## Pd2OCl2(112) slab (I4_1/amd), terminated by Cl over half a layer of Pd and PdO, from the bulk band edges
DFT (r2SCAN) results
ionization energy: 5.98 eV

## Ca2SbF(010) slab (Cmce), terminated by F over Ca, from the bulk band edges
r2SCAN+rVV10 results
ionization energy: 3.06 eV

## BaB2O4 (R-3c), (0001) surface, ending in Ba over B3O6, from the bulk band edges
hybrid DFT (HSE06) results
ionization energy: 6.44 eV

## LiLa4CuO8 (Cmmm), (131) surface, ending in half a plane of O over 2 La, from the bulk band edges
DFT (r2SCAN) results
ionization energy: 5.63 eV